Computed values

Li6Br2I3Cl (P1) by r²SCAN => highest zone-center phonon frequency of the computed cell 353.9 cm-1, mixing energy relative to Li3BrI2 and Li3BrCl2 in the Imm2 structure 8.182 meV per atom
Cu2KO2Rb (Amm2) by HSE => highest zone-center phonon frequency of the computed cell 619.7 cm-1, mixing energy relative to KCuO and RbCuO in the Cmcm structure 5.635 meV per atom
CoGa2Se4 (I-42m), -1.5% biaxial strain in the (001) plane by r²SCAN => highest zone-center phonon frequency of the computed cell 295.0 cm-1, largest atomic spin magnetic moment 2.379 Bohr magnetons, E_strain 2.861 meV per atom, avg. in-plane stress (+ = tension) -1.314 GPa
chalcopyrite As2CdGe by PET-MAD-S 1.6 (machine-learned potential) => highest zone-center phonon frequency of the computed cell 259.1 cm-1
Ga2PAs (Pmc21) by r²SCAN => highest zone-center phonon frequency of the computed cell 366.0 cm-1
PSbZn (P1) by MACE-MPA-0 (machine-learned potential) => highest zone-center phonon frequency of the computed cell 326.8 cm-1
BrFr2I4P (I4mm) by HSE => highest zone-center phonon frequency of the computed cell 377.5 cm-1, mixing energy relative to Fr2PBr5 and Fr2PI5 in the I4mm structure -0.261 meV per atom
Br4Cs2F2GeSn (Pm) by HSE (remark: doubtful: two programs disagree under PBEsol) => highest zone-center phonon frequency of the computed cell 525.0 cm-1
Co3Cs2KSe6 (C2/m) by HSE => highest zone-center phonon frequency of the computed cell 289.5 cm-1, mixing energy relative to KCoSe2 and CsCoSe2 in the R-3m structure 9.211 meV per atom
La6N2O2SSe3 (Cm) by r²SCAN => highest zone-center phonon frequency of the computed cell 528.4 cm-1, mixing energy relative to La3NOS2 and La3NOSe2 in the C2/m structure 8.083 meV per atom
Bi2Lu3O6Sb (C2/m) by r²SCAN => highest zone-center phonon frequency of the computed cell 568.8 cm-1, mixing energy relative to LuBiO2 and LuSbO2 in the R-3m structure 0.886 meV per atom
CrIr3 (P2/m) by SevenNet-l3i5 (machine-learned potential) (remark: not the ground state) => highest zone-center phonon frequency of the computed cell 273.4 cm-1
Ge2W (I4/mmm) by PET-OMAD-S (machine-learned potential) => highest zone-center phonon frequency of the computed cell 260.1 cm-1
Ga3AlP4 (I-42m) by r²SCAN+D4 => highest zone-center phonon frequency of the computed cell 451.4 cm-1
Ge3SiY4 (Cm) by PET-OMat-S (machine-learned potential) => highest zone-center phonon frequency of the computed cell 274.8 cm-1, mixing energy relative to YSi and YGe in the Cmcm structure 6.899 meV per atom
InLiSe3Zn (P1) by HSE => highest zone-center phonon frequency of the computed cell 376.5 cm-1
Ga2PN (P4/mmm) by MACE-MPA-0 (machine-learned potential) => highest zone-center phonon frequency of the computed cell 310.0 cm-1
SnSi3Ge4 (P-43m) by GGA-PBEsol => highest zone-center phonon frequency of the computed cell 383.1 cm-1, mixing energy relative to SiGe and SnGe in the F-43m structure 36.59 meV per atom
Fr6O2IBr (P-6m2) by r²SCAN => highest zone-center phonon frequency of the computed cell 301.9 cm-1, mixing energy relative to Fr3OI and Fr3OBr in the P63/mmc structure 2.163 meV per atom
Au4Cr (C2/m), (001) plane strained biaxially by +1.5% by SevenNet-l3i5 (machine-learned potential) => highest zone-center phonon frequency of the computed cell 139.0 cm-1
Co2GaSc (I4/mmm) by PET-OMat-S (machine-learned potential) => highest zone-center phonon frequency of the computed cell 284.2 cm-1
stannite Cu2GeS4Zn by SevenNet-0 (machine-learned potential) => highest zone-center phonon frequency of the computed cell 322.5 cm-1
Cu3SSe2TaTe (Cm) by r²SCAN => highest zone-center phonon frequency of the computed cell 403.4 cm-1, mixing energy relative to Cu3TaS3Te and Cu3TaSe3Te in the R3m structure -0.546 meV per atom
Li2CdSnTeSe3 (Cm) by r²SCAN => highest zone-center phonon frequency of the computed cell 342.2 cm-1, mixing energy relative to Li2CdSnTe4 and Li2CdSnSe4 in the I-42m structure 6.268 meV per atom